Calculated properties

[DFT-PBEsol] LiAgClBr (#123) (remark: without LO-TO splitting): highest phonon wavenumber at q = 0 (without LO–TO splitting) = 177 cm-1
[DFT (LDA)] molybdenum ditelluride, isolated sheet, -1.2% in-plane biaxial strain (remark: without LO-TO splitting): highest phonon wavenumber at q = 0 (without LO–TO splitting) = 301 cm-1